r²SCAN+rVV10 gives a (11-20)-oriented MgHgSeS surface (R3m) a valence band maximum below the vacuum level of 5.72 eV. DFT-r2SCAN gives a (01-12)-oriented ZnTiF6 surface (R-3) a valence band maximum below the vacuum level of 9.89 eV. DFT-r2SCAN predicts that the (20-1) surface of Cu2TiTe3 (C2/m) has a valence band maximum below the vacuum level of 4.86 eV. DFT-r2SCAN predicts that the (110) surface of Mg2SnO4 (P4122) has a valence band maximum below the vacuum level of 6.03 eV. r²SCAN+rVV10 predicts that a (001)-oriented ZnAl2Te4 surface (I-42m) has a valence band maximum below the vacuum level of 4.93 eV. DFT-r2SCAN gives a (110)-oriented Cr2Si2O7 surface (C2/m) a valence band maximum below the vacuum level of 6.25 eV. DFT-r2SCAN predicts that the (0001) surface of Bi2Mg4O9 (P-3c1) has a valence band maximum below the vacuum level of 6.16 eV. r²SCAN+rVV10 gives the (100) surface of BiRhTe (P213) a valence band maximum below the vacuum level of 4.73 eV. DFT-r2SCAN predicts that the (021) surface of La8Sc7IrO24 (P-1) has a valence band maximum below the vacuum level of 4.47 eV. r²SCAN+rVV10 gives a (102)-oriented BaMgBiF surface (P4/nmm) a valence band maximum below the vacuum level of 3.50 eV. r²SCAN+rVV10 predicts that the (112) surface of Ga2SiTe (P-4m2) has a valence band maximum below the vacuum level of 5.11 eV. DFT-r2SCAN predicts that a (010)-oriented LiMgAlSe3 surface (Cc) has a valence band maximum below the vacuum level of 6.29 eV. DFT-r2SCAN gives a (100)-oriented Sr7W4O19 surface (C2/m) a valence band maximum below the vacuum level of 6.20 eV. r²SCAN+rVV10 predicts that a (111)-oriented MgF2 surface (Pa-3) has a valence band maximum below the vacuum level of 9.42 eV. r²SCAN+rVV10 gives the (001) surface of BaSn2O2(OH)2 (P21/m) a valence band maximum below the vacuum level of 5.41 eV. DFT-r2SCAN gives a (10-14)-oriented RbYO2 surface (R-3m) a valence band maximum below the vacuum level of 3.75 eV. r²SCAN+U gives a (01-12)-oriented 12R-Cs2NaFeF6 surface a valence band maximum below the vacuum level of 6.06 eV. r²SCAN+rVV10 predicts that a (100)-oriented Na4Ge2Te5 surface (P-1) has a valence band maximum below the vacuum level of 4.66 eV. DFT-r2SCAN predicts that the (20-1) surface of K2MoO4 (C2/m) has a valence band maximum below the vacuum level of 5.13 eV. r²SCAN+U predicts that the (010) surface of CrVMoO7 (P-1) has a valence band maximum below the vacuum level of 6.86 eV. DFT-r2SCAN predicts that a (102)-oriented Zn3BeO4 surface (I-42m) has a valence band maximum below the vacuum level of 6.35 eV. DFT-r2SCAN gives a (10-1)-oriented Na3BiO4 surface (P2/c) a valence band maximum below the vacuum level of 5.52 eV. DFT-r2SCAN predicts that the (110) surface of PbIn2O5 (Cmcm) has a valence band maximum below the vacuum level of 6.64 eV. DFT-r2SCAN gives a (100)-oriented LaZn3As3 surface (Pnma) a valence band maximum below the vacuum level of 4.58 eV. DFT-r2SCAN gives a (121)-oriented inverse spinel MgIn2S4 surface (Imma) a valence band maximum below the vacuum level of 6.24 eV. DFT-r2SCAN predicts that a (001)-oriented AgCu2TaS4 surface (P-42m) has a valence band maximum below the vacuum level of 4.45 eV. DFT-r2SCAN predicts that the (110) surface of MgGa2SnN4 (Pmn21) has a valence band maximum below the vacuum level of 5.42 eV. r²SCAN+rVV10 gives a (11-20)-oriented CdGa4P4S surface (R3m) a valence band maximum below the vacuum level of 5.65 eV. DFT-r2SCAN predicts that the (100) surface of Li4Cu3Ni3Te2O16 (C2) has a valence band maximum below the vacuum level of 5.89 eV. DFT-r2SCAN gives a (11-20)-oriented LuScO3 surface (P63cm) a valence band maximum below the vacuum level of 5.81 eV. DFT-r2SCAN gives the (100) surface plane of NaMg2Si3O8(OH) (P-1) a valence band maximum below the vacuum level of 7.43 eV. DFT-r2SCAN predicts that a (010)-oriented Ca2ZnAs2 surface (Ibam) has a valence band maximum below the vacuum level of 3.60 eV.